Simulation summary

With optB88-vdW//rev-vdW-DF2, we obtain for adsorbed Mo(C2H5)Cl3 on Mo(110) (remark: the same calculation in rev-vdW-DF2 missed its lab check; a bond is so stretched that an adsorbate may be little more than its pieces) an energy of formation from Mo(s), CH4(g), HCl(g) and H2(g) of -3.83 eV. Calculations on atomic carbon adsorbed on rhodium (111) with oxygen preadsorbed at 13.9 atoms/nm² (supercell area of 1.01 nm²) with optB88-vdW//rev-vdW-DF2 (remark: the same calculation in rev-vdW-DF2 missed its lab check on clean surfaces; an adsorbed atom has sunk below the surface) yield an E_f (vs. CH4(g), H2(g)) of 2.17 eV and a shift in adsorption energy vs. the clean surface (positive if weaker) of 0.70 eV. With HISS, we obtain for O2 as a molecular interstitial in a low-density model of amorphous InGaZnO4 at 5.53 g/cm³ (at a void-edge site hosting molecular O2 (S = 1) at q = 0, neither O coordinated to a metal, E_F = E_C, O2 gas reference) (remark: a learned potential made the glass; not checked against measurements, and a related check on crystals missed; without dispersion; one site in one model) a formation energy in charge state 0 of 0.33 eV, a formation energy in charge state -1 of -0.22 eV and a formation energy in charge state -2 of -0.40 eV. Calculations on CHOH on the mixed cobalt/silicon-terminated CoSi2 (110) surface with RPBE//rev-vdW-DF2 (remark: the same calculation in rev-vdW-DF2 missed its lab check) yield an E_form (ref. CH4(g), H2O(g), H2(g)) of 1.93 eV. With r2SCAN meta-GGA, we obtain for a Si vacancy defect near the (110) Si/SiO2 interface (1.0 Å into the Si from interface 1, at a site bonded to 1 O + 3 Si, Fermi level at the VBM of Si, against Si) (remark: one site in one model; includes a wider rearrangement of the stack; not checked against measurements) a defect formation energy in charge state +1 of 2.08 eV, a defect formation energy in charge state 0 of 2.06 eV, a defect formation energy in charge state -1 of 2.85 eV and a defect formation energy in charge state -2 of 4.03 eV. Calculations on interstitial-type H defect near the boundary of non-crystalline HfO2 on non-crystalline SiO2 (amorphous SiO2 layer, 0.7 Å away from interface 2, bonded to 1 oxygen when the charge is +1 and to 1 hafnium when it is -1, Fermi level at the top of the valence band of amorphous HfO2, with respect to H2 molecules) with HSE06 hybrid DFT (remark: one site in one model; its depth differs with its charge; not checked against measurements) yield a defect formation energy in charge state +1 of -3.19 eV and a defect formation energy in charge state -1 of 4.39 eV. Calculations on adsorbed RuH(PF3) on Ru(0001) with r2SCAN+rVV10//rev-vdW-DF2 (remark: the same calculation in rev-vdW-DF2 missed its lab check; a bond is so stretched that an adsorbate may be little more than its pieces; a ligand is bound by another atom than usual) yield an energy of formation from Ru(s), HF(g), PH3(g) and H2(g) of -2.81 eV. Calculations on CH3CH2CH2CH2 on the Si-terminated (111) surface of C54-phase TiSi2 with RPBE//rev-vdW-DF2 (remark: the same calculation in rev-vdW-DF2 missed its lab check) yield an E_f (vs. CH4(g), H2(g)) of 3.14 eV.